| Compound | Space group | System | Functional | Remark | Result |
|---|---|---|---|---|---|
| Cd4Hg2S3Se3 | P3m1 | neutral Se-on-S antisite (next to 1 Cd and 3 Hg), 36-atom cell, from the pure elements | r2SCAN | - | defect formation enthalpy ΔHf -0.04 eV |
| Cd6SeSTe4 | Cm | - | r2SCAN | - | average nearest-neighbor distance around S (CN = 4) 2.608 angstrom; average nearest-neighbor distance around Se (CN = 4) 2.696 angstrom |
| Hf2CN | R-3m | - | r2SCAN | - | lattice parameter a 3.233 angstrom; cell length c 15.87 angstrom |
| boron subarsenide (B6As) | R-3m | substitutional tellurium on the arsenic site, 1 in every 4 substituted | PBEsol | - | lattice parameter a 6.196 angstrom; cell length c 11.96 angstrom; mean dopant-site bond length (CN = 3) 2.113 angstrom; atomic volume change ΔΩ/Ω0 3.056 % |
| silver copper oxide AgCu7O4 | C2/m | - | PBEsol | - | lattice parameter a 6.352 angstrom; cell parameter along the b axis 5.754 angstrom; cell length c 8.742 angstrom |
| Ga5BP6 | P3m1 | - | r2SCAN | - | lattice parameter a 3.740 angstrom; cell length c 18.64 angstrom |
| ordered CsAuBr1.5Cl1.5(110) surface | Fmm2 | d_slab = 4.0 Å | PBE | - | surface energy per unit area 0.07 J m-2 |
| tin platinum sulfide Sn2PtS6 | P-3m1 | neutral tin antisite on the platinum site, relative to the pure elements, supercell of 36 atoms | SCAN | doubtful: it includes the strain energy of another functional's geometry | defect formation enthalpy ΔHf 0.25 eV |
| MoNbAs2 | P-3m1 | (10-10) surface, 5.8 Å film | r²SCAN+SOC | - | near-Fermi-level density of states (DOS, window half-width ≈ 0.2 eV) 0.827 states/eV per atom |
| ordered Ta0.5Nb0.5N(11-20) surface | P-6m2 | d_slab = 8.8 Å | LDA | - | workfunction 4.51 eV |
| gallium aluminum arsenide GaAl5As6 | Pmm2 | substitutional magnesium on the aluminum site (site 1 of 3), 10% Mg-doped | PBE | - | lattice parameter a 4.068 angstrom; cell parameter along the b axis 12.19 angstrom; cell length c 5.778 angstrom; mean dopant-site bond length (CN = 4) 2.590 angstrom; atomic volume change ΔΩ/Ω0 1.277 % |
| intermetallic Mg2CdPr | Fm-3m | - | PBE | - | net magnetic moment μ 0.61 μ_B/atom |